Compound & Space group & System & Method & Remark & Result \\
\hline
tetragonal CuGa2PS2 & I-4m2, no. 119 & - & PET-OMAD-S (machine-learned potential) & - & cell volume per atom 18.9 A^3/atom \\
tetragonal Ni9Zn2Sb & P4/mmm, no. 123 & neutral vacant zinc site, vs. pure elements, 48 atoms/cell & GGA-PBEsol & - & formation enthalpy 2.59 eV \\
monoclinic Ba2GeBi2 & C2/m, no. 12 & calcium-for-barium substitution (10-fold site), site fraction 1/12 & r²SCAN & - & substitution energy E_sub 0.85 eV \\
hexagonal MgSc2B6(10-10) slab & P6/mmm, no. 191 & 14.0 Å thick film & HSEsol & doubtful: it includes the strain energy of another functional's geometry & surface energy γ 3.30 J/m2 \\
monoclinic AlGaGe2O7 & Cc, no. 9 & - & GGA-PBEsol & doubtful & directional harmonic mean hole mass ⟨1/mh*⟩⁻¹ 4.316 m_0 \\
ScRuPtSn & I-4m2 & - & r²SCAN & - & lattice parameter a 4.318 Å; unit-cell parameter c 7.191 Å; calculated density 11.39 g cm⁻³; nearest-neighbor distance averaged over all atoms 2.809 Å; minimum interatomic distance 2.809 Å \\
Ba2ZnAl & R3m & - & LDA & - & theoretical band gap Eg 0.00 eV \\
Ta2CrMn8Al & P3m1 & neutral Mn vacancy (next to 6 Mn), 36-atom cell, from the pure elements & GGA-PBEsol & - & formation enthalpy 2.52 eV \\
CaAg2S2 & P-3m1 & (11-20) surface, 8.3 Å film & r²SCAN & - & electron affinity 3.47 eV \\
orthorhombic Ga4P2AsSb & P2221, no. 17 & germanium-for-phosphorus substitution (site 1 of 2), site fraction 1/8 & LDA & doubtful & total magnetization of the cell 0.000 μB; maximum atom-resolved spin moment 0.000 μB \\
tetragonal Ag5SF4 & I4/m, no. 87 & - & HSE & doubtful: it includes the strain energy of another functional's geometry & heat of formation -0.83 eV/atom \\
trigonal NaLiCuF6(11-20) slab & P312, no. 149 & 10.1 Å thick film & HSE & - & maximum atom-resolved spin moment 1.290 μB \\
rhombohedral B4PAs2Sb(11-20) slab & R3m, no. 160 & 6.8 Å thick film & HSE & - & theoretical band gap Eg 1.08 eV \\
tetragonal MnNi2Cu & I4/mmm, no. 139 & - & GGA-PBEsol & - & magnetization M 0.96 Bohr magnetons per atom \\
tetragonal Ag2Cu3(0 0 1) slab & P4/nmm, no. 129 & 16.4 Å thick film & r²SCAN & - & surface energy γ 1.03 J/m2 \\
Mg3LaRh8 & Cm & neutral Mg-on-Rh antisite (site 4 of 4), 36-atom cell & GGA-PBEsol & - & density of states N(E) averaged over approximately EF ± 0.4 eV 0.837 states/eV per atom \\